EuCa₃O₄ (P4/mmm); r2SCAN meta-GGA; E_form -3.1 eV atom⁻¹
PtMo₈Ti (Pmma); DFT (PBE); E_form -0.1 eV atom⁻¹
BiPb₂AgTe₄ (Cmmm); r²SCAN+rVV10; E_form -0.3 eV atom⁻¹
NiCo (R3̄m); r2SCAN meta-GGA; E_form 0.0 eV atom⁻¹